Simulation summary

Compound	Symmetry	Functional	Magnetization M [μ_B/atom]
O$_6$SiZr$_2$	C2/c, #15	r²SCAN	0.00